Calculated properties

Q: What does HSE06 give for a Fe substitutional on B (Fe_{B}) in BN (boron nitride) (F-43m) (charge -1, spin 2, about D2d symmetry, nucleus: B with 4 N at 1.50 to 1.59 Å, 2.6 Å from the atom with the most spin, mean of 8 alike)?
A: The e²qQ/h for ¹¹B is -0.62 MHz, the EFG asymmetry parameter η is 0.52, the Voronoi spin population of the atom is 0.011 electrons and the site-projected net spin of s character (PAW sphere) is 0.001 electrons.

Task: estimate the r2SCAN + one-dimensional multiphonon theory with HSE06 coupling result for a Mg substitutional on Zn next to a N substitutional on O (Mg_{Zn}–N_{O}) in InGaZnO4 (IGZO) (P2/m) (cation-ordered structure, O site coordinated by 2 Ga + 2 Zn, average distance 1.99 Å, total magnetic moment 1 μB for q = +2 and 0 μB for q = +1, metastable configuration for q = +1) (remark: one charge is never the lowest (negative U); the pair isn't bound at some charges; such values missed their lab check badly, and real capture can be far faster).
Answer: direct NMP hole capture cross section, 300 K, charge state +1 3.4e-20 cm²

Task: estimate the r2SCAN+rVV10//rev-vdW-DF2 result for the reaction Ir(cod)(Cp)* → Ir(Cp)* + cod* on Ir(211) precovered with 5.5 H per nm² (1.82 nm² cell, cod: 1,5-cyclooctadiene) (remark: the same calculation in rev-vdW-DF2 missed its lab check on clean surfaces' barriers; the barrier may be far too high, as the path may not begin at the reactant's lowest pose; the clean surface was searched harder than the layer; DFT didn't follow the whole path; the clean surface's value is doubtful).
Answer: TS energy shift, covered minus clean surface, gas-referenced -1.31 eV

Q: What does DLPNO-CCSD(T)/CBS//B3LYP-D4 plus ωB97M-V/SMD solvation give for the cleavage of the Si–H bond in SiH(OH)2-H by aqueous HF (extra explicit waters: 3, etchant: 1 M, mechanism: associative) (remark: this method missed its lab check)?
A: The maximum Gibbs energy rise from the reactants or any minimum to a later transition state at 25 °C is 72.8 kJ/mol and the decadic logarithm of the Eyring–Polanyi rate per bond in s⁻¹ at 25 °C with etchant at 1 mol dm⁻³ is 0.0.